Computed values

## Ia-3 Ho2O3(100) on P-1 HfZrO4(001) [baddeleyite (001)]
r2SCAN+rVV10 results
ideal work of separation: 1.90 J/m²
d_min (film–substrate): 1.95 Å
interface dipole: -0.05 eV

## Gd on AlAs(001)
DFT (r2SCAN) results
interfacial energy: -2.81 J/m²